{"compound": "amorphous InGaZnO4 cooled from the melt at 3 K/ps", "system": "Ga atom (neighbours O at 1.83, 1.86 and 1.86 Å; H at 1.61 Å; nearest metal Zn at 2.85 Å; 1.61 Å from the defect) at an O vacancy holding one H (charge -1; as H on metal; the missing O was bonded to 1 Ga and 2 Zn; nearest metals Ga at 1.8 Å, Zn at 2.0 Å, Zn at 2.7 Å, Ga at 3.0 Å and Ga at 3.3 Å)", "method": "LAK on r2SCAN geometries", "remark": "such values missed their lab check; a learned potential made the glass; metals trap two of the electrons, and in HSE06 such forms are almost never as stable as charge +1; includes a lasting rearrangement of the glass", "⁷¹Ga quadrupolar coupling constant C_Q [MHz]": 12.2, "electric-field-gradient (EFG) asymmetry η": 0.20}